Simulation summary

ZnY3N (space group Pmmm)
functional: PET-OMat-S (machine-learned potential)
formation energy: -0.74 eV/atom

AuCV2 (space group R-3m)
functional: PBEsol
formation energy: -0.45 eV/atom